{"formula": "reaction SiF₃-OAl(OH)₂(H₂O) + H2O (aqueous Si–O cleavage, Al silicate cluster model)", "case": "+3 explicit H2O, pure H2O, associative", "xc": "PBE0-D3(BJ)/SMD//B3LYP-D4", "remark": "this method missed its lab check; the change with temperature is unreliable; the metal has fewer neighbors than in many solids, so may react far more easily than its film; the metal may hold too few waters; forms with a further bridge, which can be much lower, were left out", "log10 of the Eyring rate per bond in s⁻¹ (80 °C, in pure water)": 6.1, "log10 of the Eyring rate per bond in s⁻¹ (160 °C, in pure water)": 7.4}
{"formula": "reaction of Sn(OH)F₂–OSn(OH)₃ (model compound for SnO₂) with HF and the H₃O⁺ ion that cleaves the Sn–O linkage in water", "case": "with 3 extra waters treated explicitly, 1 mol L⁻¹ preassembled etchant, metal first coordinates the incoming group", "xc": "LC-ωPBE-D3(BJ)/SMD//B3LYP-D4", "remark": "this method missed its lab check; the change with temperature is unreliable; the metal has fewer neighbors than in many solids, so may react far more easily than its film; the metal may hold too few waters; ωB97M-V's barriers on metals are below measured ones; forms with a further bridge, which can be much lower, were left out", "log10 of the Eyring rate per bond in s⁻¹ (80 °C, 1 mol/L of preassociated etchant)": 1.6}